Simulation summary

zinc blende AlN with In on 12.5% of the cation sites and Gd on 12.5% of the cation sites (stress-free, one quasi-random Al36In6Gd6N48 cell) was studied in r2SCAN+rVV10, where its average QTAIM atomic charge of Al equals 2.48 e, its average QTAIM atomic charge of Gd equals 1.85 e, its average QTAIM atomic charge of In equals 1.48 e and its average QTAIM atomic charge of N equals -2.28 e. Within r2SCAN+rVV10, AlN (wurtzite), Ga content 12.5% and Lu content 12.5% of cation sites (σ = 0, single SQS configuration, Al36Ga6Lu6N48) is found to have an average QTAIM atomic charge of Al of 2.50 e.